formula, system, method, ⁸⁷Sr quadrupolar coupling constant CQ [MHz], ∫(ρ↑ − ρ↓) dV over the atom's Voronoi cell [electrons]
monoclinic ZrO₂, "Sr_Zr–C_O complex, charge -1, spin 1/2, on the O site with 3 Zr at a mean 2.09 Å, about C1 symmetry, nucleus: Sr with 6 O at 2.29 to 2.50 Å, part of the defect, 2.9 Å from the atom with the most spin", r2SCAN on HSE06 geometries, 68.5, 0.001